## LaScCu2O4 in P-3m1
MN12-SX results
computed smallest direct gap: 3.664 eV

## In3BP4 in P-4m2
r2SCAN0 results
computed smallest direct gap: 1.770 eV